LDA run on In3BiO6 (R3) finished: elastic tensor component C13 = 107.3 GPa, elastic tensor component C33 = 170.7 GPa, elastic tensor component C44 = 53.79 GPa, Poisson's ratio from the Hill-averaged bulk and shear moduli = 0.342, speed of sound (longitudinal, polycrystalline) = 5.297 km/s, v_t (polycrystal) = 2.596 km/s
PBE run on Zn6CdBeS8 (P-42m) finished: elastic tensor component C13 = 56.36 GPa, elastic tensor component C33 = 98.49 GPa, elastic tensor component C44 = 43.34 GPa, Poisson's ratio from the Hill-averaged bulk and shear moduli = 0.299, speed of sound (longitudinal, polycrystalline) = 5.314 km/s, v_t (polycrystal) = 2.844 km/s
PBE run on ordered AlP0.5As0.5 (R3m) finished: elastic tensor component C13 = 37.30 GPa, elastic tensor component C33 = 149.3 GPa, elastic tensor component C44 = 38.25 GPa, Poisson's ratio from the Hill-averaged bulk and shear moduli = 0.257, empirical Vickers hardness estimate = 6.543 GPa, speed of sound (longitudinal, polycrystalline) = 6.648 km/s
r²SCAN run on ScInN2 (R-3m) finished: elastic tensor component C13 = 98.46 GPa, elastic tensor component C33 = 379.2 GPa, elastic tensor component C44 = 91.85 GPa
PBEsol run on Cu2SrS2 (I4/mmm) finished: elastic tensor component C13 = 53.64 GPa, elastic tensor component C33 = 137.8 GPa, elastic tensor component C44 = 19.18 GPa, Poisson's ratio from the Hill-averaged bulk and shear moduli = 0.333, speed of sound (longitudinal, polycrystalline) = 4.746 km/s, v_t (polycrystal) = 2.375 km/s
PBE run on NaInS (P4/mmm) finished: elastic tensor component C13 = -1.43 GPa, elastic tensor component C33 = 99.96 GPa, elastic tensor component C44 = 7.04 GPa, Poisson's ratio from the Hill-averaged bulk and shear moduli = 0.249, speed of sound (longitudinal, polycrystalline) = 3.449 km/s, v_t (polycrystal) = 1.995 km/s
PBE+D3(BJ) run on ZnSiN2 (P3m1) finished: elastic tensor component C13 = 88.01 GPa, elastic tensor component C33 = 401.5 GPa, elastic tensor component C44 = 72.53 GPa, Poisson's ratio from the Hill-averaged bulk and shear moduli = 0.278, speed of sound (longitudinal, polycrystalline) = 7.967 km/s, v_t (polycrystal) = 4.418 km/s
PBE run on NbHfC2 (P4/mmm) finished: elastic tensor component C13 = 107.5 GPa, elastic tensor component C33 = 605.6 GPa, elastic tensor component C44 = 178.4 GPa, Poisson's ratio from the Hill-averaged bulk and shear moduli = 0.200, speed of sound (longitudinal, polycrystalline) = 7.195 km/s, v_t (polycrystal) = 4.408 km/s
LDA run on ZrSSe (P3m1) finished: elastic tensor component C13 = 12.77 GPa, elastic tensor component C33 = 54.22 GPa, elastic tensor component C44 = 16.68 GPa, Poisson's ratio from the Hill-averaged bulk and shear moduli = 0.215
LDA run on ZrPCl (P3m1) finished: elastic tensor component C13 = 8.62 GPa, elastic tensor component C33 = 40.65 GPa, elastic tensor component C44 = 9.64 GPa, Poisson's ratio from the Hill-averaged bulk and shear moduli = 0.231
r²SCAN run on B11 ZrAg (P4/nmm) finished: elastic tensor component C13 = 95.09 GPa, elastic tensor component C33 = 153.5 GPa, elastic tensor component C44 = 72.29 GPa, Poisson's ratio from the Hill-averaged bulk and shear moduli = 0.307, speed of sound (longitudinal, polycrystalline) = 4.711 km/s, v_t (polycrystal) = 2.488 km/s
AM05 run on CuAu-ordered InGaSb2 (P-4m2) (remark: doubtful) finished: elastic tensor component C13 = 32.15 GPa, elastic tensor component C33 = 68.73 GPa, elastic tensor component C44 = 30.86 GPa
rev-vdW-DF2 run on TaHfGe2 (P4/mmm) finished: elastic tensor component C13 = 36.95 GPa, elastic tensor component C33 = 327.1 GPa, elastic tensor component C44 = 31.24 GPa, Poisson's ratio from the Hill-averaged bulk and shear moduli = 0.302, speed of sound (longitudinal, polycrystalline) = 4.400 km/s, v_t (polycrystal) = 2.345 km/s
r²SCAN run on CdPd (P-6m2) finished: elastic tensor component C13 = 106.2 GPa, elastic tensor component C33 = 224.7 GPa, elastic tensor component C44 = 48.27 GPa, Poisson's ratio from the Hill-averaged bulk and shear moduli = 0.372, speed of sound (longitudinal, polycrystalline) = 3.886 km/s, v_t (polycrystal) = 1.752 km/s
PBE+D3(BJ) run on ordered Hg0.5Zn0.5S (P3m1) finished: elastic tensor component C13 = 50.34 GPa, elastic tensor component C33 = 122.7 GPa, elastic tensor component C44 = 17.35 GPa
WC run on ordered AlAs0.5Sb0.5 (P-4m2) finished: elastic tensor component C13 = 47.01 GPa, elastic tensor component C33 = 92.45 GPa, elastic tensor component C44 = 42.56 GPa, Poisson's ratio from the Hill-averaged bulk and shear moduli = 0.273, empirical Vickers hardness estimate = 5.051 GPa, speed of sound (longitudinal, polycrystalline) = 5.159 km/s